Simulation summary

| Formula | Space group | Case | Theory | Remark | Result |
|---|---|---|---|---|---|
| interstitial O near the interface of SiO2 on Si(001) subjected to 1.5% biaxial tensile strain | - | interface 2, 5.1 Å into a-SiO2, charge 0: bonded to 1 O + 1 Si, charge -2: bonded to 2 Si | DFT-HSE06 | one site in one model; the defect moves or rebonds away from this site; its depth differs with its charge; this method missed its lab check | isotropic 17O hyperfine parameter at the most spin-polarized atom in charge state -1 -43.1 MHz |
| HBr adsorbed on β-Si3N4(0001) with 6.0 Cl and 6.0 NH per nm² | - | coverage 0.67 per nm², intact | ωB97M-V//r²SCAN+rVV10 | not checked against measurements | adsorption energy (negative if bound) -0.17 eV |
| Sb_Ti substitutional defect in amorphous Ti35Al15N50 | - | arithmetic mean over sites | RPBE on r²SCAN geometries | not checked against measurements; a learned potential made the glass; some hops don't start from their lowest state; only 2 sites gave a value; sites were chosen for an easy hop of the host's atom | activation barrier for a jump into an adjacent vacant Ti site 0.20 eV |
| amorphous Ga-Zn mixed oxide with a molar Ga-to-Zn ratio of 1:1 | - | O atom (bonded to 1 Ga and 2 Zn; 2.68 Å from the defect) at interstitial H (charge -1; as H on metal; nearest metals Zn at 1.6 Å, Zn at 1.8 Å, Ga at 2.8 Å, Zn at 2.9 Å and Zn at 2.9 Å) | LAK on r²SCAN geometries | such values missed their lab check; a learned potential made the glass; usually not the lowest form at this charge | ¹⁷O C_Q 3.07 MHz |
| amorphous In-Ga oxide (In:Ga = 1:2) | - | In atom (bonded to 6 O; to 5 O without the defect; 3.48 Å from the defect) at an O vacancy (charge +2; the missing O was bonded to 2 In and 2 Ga; nearest metals In at 2.0 Å, Ga at 2.3 Å, Ga at 2.4 Å, In at 2.5 Å and In at 3.5 Å) | LAK on r²SCAN geometries | such values missed their lab check, which had only other elements; a learned potential made the glass; the sign means little, as η is near 1 | C_Q (e²qQ/h) of ¹¹⁵In -166 MHz |
| the aqueous cleavage of the Si-C bond of SiF3-CH2Cl (a cluster model of a low-k film, as made or after a plasma) by F⁻ | - | 3 further explicit waters, etchant at 1 mol/L, associative path | PBE0-D3(BJ)/SMD//B3LYP-D4 | this method missed its lab check | free energy of intermediate 1 (adduct) at 25 °C with respect to the separated reactants -21.1 kJ/mol; Gibbs free energy of TS2 (Si–O bond formation) relative to the separated reactants at 25 °C 0.1 kJ/mol; ΔG(IM2) relative to isolated reactants (adduct, T = 25 °C) -4.8 kJ/mol; free energy of transition state 3 relative to the isolated reactants, Si-C rupture and H transfer, 25 °C 90.4 kJ/mol; relative free energy of the product complex (PC) at 25 °C, with the sum of the isolated reactants set to zero -120.5 kJ/mol |
| α-Ga2O3 (R-3c) with W/(W+Ga) = 3.12% (1.3×10²¹ cm⁻³) | - | periodic array of neutral dopants, undoped r2SCAN lattice, site symmetry 3, no SOC | TASK on r²SCAN geometries | not checked against measurements | calculated centroid of the majority-spin W d-derived in-gap level, measured from the valence band maximum 3.83 eV; calculated low-energy edge of the majority-spin tungsten d level in the forbidden gap, referenced to the valence band top 3.79 eV; calculated upper edge of the majority-spin W d in-gap level relative to the VBM 3.90 eV; percent occupancy of the majority-spin W d level in the forbidden gap 100 %; localisation on the W atom of the majority-spin in-gap W d band 78 % |
| CH3CH2OH* → CH3CH2O* + H* on Mo(110) precovered with 2.7 CH2CHCH2/nm² | - | surface cell area 1.12 nm² | RPBE//rev-vdW-DF2 | any barrier to entering the layer is left out | transition-state energy referenced to the vapor-phase reactant 0.53 eV |
| amorphous In-Ga mixed oxide with a molar In-to-Ga ratio of 1:5 | - | Ga atom (bonded to 4 O; 3.34 Å from the defect) at an O vacancy (charge +2; the missing O was bonded to 1 In and 2 Ga; nearest metals In at 2.3 Å, Ga at 2.5 Å, Ga at 2.9 Å, Ga at 3.1 Å and Ga at 3.3 Å) | DFT-r2SCAN | such values missed their lab check; a learned potential made the glass; includes a lasting rearrangement of the glass | ⁷¹Ga quadrupole coupling C_Q (eQV_zz/h) -15.9 MHz; asymmetry ηQ of the quadrupole coupling tensor 0.45 |
| ruthenium monoaluminide | Pm-3m | substitutional Re impurity at the Al site | optB86b-vdW on r²SCAN geometries | not checked against measurements | dissolution energy of Re with elemental bulk Re and Al as reference states 1.02 eV |
| amorphous multicomponent oxide with In, Ga and Zn cations in a mole ratio of 5:1:3 | - | O atom (bonded to 1 In, 1 Ga and 2 Zn; 3.50 Å from the defect) at interstitial H (charge -1; as H on metal; nearest metals In at 1.8 Å, In at 1.9 Å, Zn at 2.8 Å, Ga at 2.9 Å and Zn at 3.2 Å) | DFT-r2SCAN | not checked against measurements; a learned potential made the glass; usually not the lowest form at this charge; without the cell's charged background, about 0.2 eV higher per unit of positive charge; with the core hole its sign may differ | O 1s binding energy shift in the initial-state approximation, relative to the O mean in the pristine film -0.20 eV; O 1s binding energy shift in the initial-state approximation, relative to the same atom without the defect -0.01 eV |
| gallium(III) antimonide-I | - | substitutional Cu impurity at the Ga site, most favourable atomic arrangement for each defect charge | DFT-HSE06 | not checked against measurements | CTL (-1/-2) referenced to the valence band edge, cell volume changed hydrostatically by -1.5% 0.186 eV; CTL (-1/-2) referenced to the valence band edge, cell volume changed hydrostatically by +1.5% 0.177 eV; charge transition level ε(-1/-2) relative to the VBM at -2% biaxial strain in the (001) plane, most favorable defect orientation 0.175 eV; charge transition level ε(-1/-2) relative to the VBM at +2% biaxial strain in the (001) plane, most favorable defect orientation 0.122 eV; defect level E(-1/-2) − Ev in the most stable orientation, uniaxially stressed along [110] to -1% strain 0.173 eV; defect level E(-1/-2) − Ev in the most stable orientation, uniaxially stressed along [110] to +1% strain 0.167 eV |
| reaction Ir(C2H4)2(Cp)* → Ir(cyclo[CCHCHCHCH])(C2H4)2* + H* on Ir(211) | - | - | harmonic transition-state theory on RPBE//rev-vdW-DF2 | an adsorbate's ring lies on the surface, and has nearly left its metal; the barrier may be far too high, as the path may not begin at the reactant's lowest pose; it probably has a faster way to split | log10 of the forward rate coefficient in s⁻¹ at 200 °C -2.7; log10 of the forward rate coefficient in s⁻¹ at 300 °C -0.2; log10 of the forward rate coefficient in s⁻¹ at 400 °C 1.6; log10 of the backward rate constant in site⁻¹ s⁻¹ at 300 °C and unit coverages -7.1 |
| amorphous In-Zn mixed oxide with a molar In-to-Zn ratio of 1:3 | - | O atom (bonded to 1 In and 3 Zn; 3.73 Å from the defect) at an O vacancy with one H 2.5 Å away (charge -1; as H on metal; the missing O was bonded to 1 In and 3 Zn; the metals nearest to the vacant site are Zn at 1.5 Å, Zn at 1.7 Å, In at 2.1 Å, Zn at 2.1 Å and Zn at 3.1 Å) | LAK on r²SCAN geometries | such values missed their lab check; a learned potential made the glass; it may ionize in a larger cell; metals trap two of the electrons, and in HSE06 such forms are almost never as stable as charge +1 | ¹⁷O C_Q 3.04 MHz |
| monoclinic β-Ga2O3 (C2/m) with 1.67% of the Ga atoms replaced by Ce (6.3×10²⁰ cm⁻³) | - | supercell with periodic neutral dopants, first shell 6 O, lattice vectors of the undoped host (r2SCAN) | DFT-r2SCAN | not checked against measurements | average relative change in lattice parameter for an unconstrained cell 0.392 %; free-cell lattice strain along a 0.435 %; fractional change in lattice parameter b upon cell relaxation 0.500 %; fractional change in the ab-layer spacing upon cell relaxation 0.241 %; Δa/a per unit doping concentration 6.18 Å³; calculated band gap change due to dopant-induced lattice strain alone -0.093 eV |
| dissociation of adsorbed CH3CHCH2 into CH2CHCH2* and H* on Al-terminated Ni2Al3(10-11) | - | - | RPBE//rev-vdW-DF2 | not checked against measurements | reaction energy at infinite separation of the adsorbed species 0.04 eV |
| bare Ta(110) | - | ordered monolayer of the phosphonic acid C18H39O3P (R-PO(OH)2 → RPO3* + H2, R = octadecyl), 4.35 molecules per nm², 1 per cell | rev-vdW-DF2 | this kind of calculation missed its lab check; such tilts were far too large | chain tilt with respect to the substrate normal 37 ° |
| cubic perovskite strontium titanium oxide | - | substitutional C impurity at the O site | DFT-HSE06 | this charge state isn't settled | closest carbon–oxygen distance, charge state +6 1.27 Å; C off-site displacement, q = +6 2.58 Å |
| slab model of the monoclinic Hf0.5Zr0.5O2 (-111) surface (P21/c, free-standing, 6 cation layers) | - | plane-by-plane Hf–Zr alternation, no passivation, Zn_Hf ×1 and V_O ×1 per 44 Å², dopants in the second cation plane | r²SCAN+rVV10 | not checked against measurements | ⟨ECoN⟩ of Zn 5.2; average Zn–ligand distance in the first coordination shell 2.098 Å; average Bader charge of Zn 1.38 e; min. V_O–Zn spacing 2.16 Å; mean change in the vectors of bonds distant from the dopant sites 0.06 Å |
| niobium metal | Im-3m | Y at a substitutional site | DFT-PBEsol | this method missed its lab check | relaxation volume ΔV_rel 8.4 Å³ |
| gas-phase dissociative ionization e⁻ + PMe2(NiPr2) → PMe2⁺ + NiPr2 + 2 e⁻ | - | - | PBE0-D3(BJ)//ωB97X-D3(BJ) | not checked against measurements | minimum energy thermochemically required for the reaction at 0 K 10.75 eV |
| Zn2SnO4 (P4122) with Cl on 3.12% of the O sites (1.5×10²¹ cm⁻³) | - | periodic array of neutral dopants, site beside 3 Zn and 1 Sn, at the undoped r2SCAN lattice, site symmetry 1, no spin-orbit coupling | TASK on r²SCAN geometries | not checked against measurements | doped-to-undoped band velocity ratio at the Fermi surface, corrected for supercell band folding 0.98; unfolded-band spectral weight at kF 95 %; Cl character of the band at the Fermi surface 2.1 %; pre-doping band weight on the replaced atom at EF 1.6 % |
| SiO2(101) (α-cristobalite, 4.9 single silanols/nm²) | - | band of the bend of OH bonded to Al (mixed with the motion of the slab's own bonds; the lower in wavenumber of 2 such; one mode per cell) at the reacting site before the step Al-O-H* + HfCl4 → Al-O-HfCl3* + HCl (earlier: AlMe3 monomer binds at O-H and loses Me as CH4, then H2O replaces the grafted group's Me with OH, releasing CH4 (twice)), cell area 1.6 nm² | rev-vdW-DF2 | not checked against measurements; less sure, as it couples to atoms that were held | surface-normal component of the infrared intensity per cell 0.8 km/mol |
| ruthenium(0001) carrying a quarter monolayer of oxygen in hcp hollows, (2×2) | - | band of the twist of CH2 bonded to C and Ru (mixed with the C-C stretch of CH bonded to two C and Pt; bend of CH bonded to two C and Pt; one mode per cell) at the reacting site after the step Pt(MeCp)Me3 → C9H15Pt* + H* (Pt(MeCp)Me3 dissociates at a C-H bond of the ring's methyl), cell area 1.0 nm² | rev-vdW-DF2 | not checked against measurements; the product may have lower forms | surface-normal component of the infrared intensity per cell 0.0 km/mol |
| hafnium dioxide | Pca21 | Sr–vacancy complex (Sr_Hf–V_O), charge +1, spin 1/2, on the O site with 3 Hf at a mean 2.10 Å, about C1 symmetry, nucleus: Hf with 7 O at 2.09 to 2.24 Å, 3.79 Å from the atom with the most spin | DFT-HSE06 | this charge is never the stable one; the electron may be partly the host's own; the isotropic part lacks core polarization | smallest-magnitude principal value of the ¹⁷⁷Hf hyperfine tensor -8.10 MHz; ¹⁷⁷Hf principal hyperfine coupling constant (middle by magnitude) -11.1 MHz; ¹⁷⁷Hf principal hyperfine coupling constant (largest in magnitude) -11.7 MHz |
| an extra Y atom in porous organosilicate glass (SiCOH) with two methyl groups to three Si | - | charge +1, Fermi level at mid-gap, mean over cells' lowest sites | DFT-r2SCAN | not checked against measurements; the glass is a bond-switching model | solution energy relative to bulk Y -1.02 eV; E_sol vs. isolated Y atom -5.13 eV |
| amorphous multicomponent oxide with In, Ga and Zn cations in a mole ratio of 1:1:2 | - | O atom (bonded to 2 Ga and 1 Zn; 3.77 Å from the defect) at interstitial H (charge -1; as a hydroxyl; nearest metals Zn at 2.5 Å, Zn at 2.6 Å, Ga at 2.7 Å, In at 2.9 Å and Zn at 3.0 Å) | DFT-r2SCAN | such values missed their lab check; a learned potential made the glass; metals trap two of the electrons, and in HSE06 such forms are almost never as stable as charge +1; includes a lasting rearrangement of the glass | ¹⁷O C_Q 4.69 MHz; asymmetry ηQ of the quadrupole coupling tensor 0.42 |
| lone Mg ad-atom on Cu(110) | - | - | RPBE | the same calculation in r2SCAN+rVV10 missed its lab check on metal adatoms | E_ads (vs. isolated atom, negative = bound) -1.570 eV |
| otherwise clean Ge(001)-(2×1) surface | - | reaction CH3* → CH2* + H* (decomposition of an adsorbed fragment; the group's H moves to a surface Ge atom that is three or more bonds from its site) at the two atoms of one dimer (Ge-CH3 and Ge-H), 2.56 nm² surface cell | transition-state theory on RPBE//r²SCAN+rVV10 | r2SCAN+rVV10 missed its lab check on barriers; a lower path may exist; may be too high, as neighbouring dimers tilt alike at a saddle | log10 k (k in s⁻¹) at 300 °C -11.1; log10 k (k in s⁻¹) at 400 °C -7.5; log10 k (k in s⁻¹) at 500 °C -4.8 |
| aqueous half-reaction [Co(C10H12N2O8)]⁻ + H2O + e⁻ ⇌ [Co(C10H12N2O8)(H2O)]²⁻ | - | ligand, in any protonation state: ethylenediaminetetraacetate | PBE0-D3(BJ)/SMD//B3LYP-D4 with no outer waters and a literature proton hydration energy | the same calculation in ωB97M-V/SMD missed its lab check; the method's mean absolute error on like measurements is 0.38 V | E⁰ vs. standard hydrogen electrode 0.24 V |
| initially bare GaAs(110) surface at HBr coverage of 2.2 nm⁻² | - | 1.35 nm² surface cell | r²SCAN+rVV10 | from a provisional projection | average As-Ga back-bond ICOHP before surface modification (bonds that stay intact, surface As that receives 1 added H) -5.25 eV; mean ICOHP of remaining arsenic–gallium back bonds after the modification at surface As attached to 1 added H -4.92 eV |
| amorphous multicomponent oxide with In, Ga and Zn cations in a mole ratio of 4:1:1 | - | O atom (neighbours Zn at 1.90 Å (which has 4 O), Zn at 1.94 Å (4 O), In at 2.07 Å (5 O)), non-defective cell, melt-quench realization 6, spectrum broadened by 1 eV, photon energies calibrated using the experimental ZnO peak | r²SCAN with a full core hole | not checked against measurements; a learned potential made the glass | O K-edge absorption cross section at the 1st of 3 peaks 0.88 Mb; oxygen K-edge photoabsorption cross section at peak 2 of 3 0.88 Mb; O K-edge XAS peak height (absolute cross section, 3rd of 3 peaks) 0.47 Mb |